Simulation summary

r²SCAN gives SmCoC2 (space group Amm2) a Drude plasma frequency in the a direction of 2.2 eV, a plasma energy ħω_p in the b direction of 2.0 eV and a plasma energy along the c axis of 2.1 eV.
r²SCAN gives HgBeSe2 (space group Pna2_1) a fixed-lattice dE_CBM/dT at 300 K of -0.09 meV/K, a zero-point shift ΔE_CBM excluding lattice expansion of -27 meV and an electron–phonon renormalisation of the conduction band minimum at 300 K with fixed lattice parameters of -44 meV.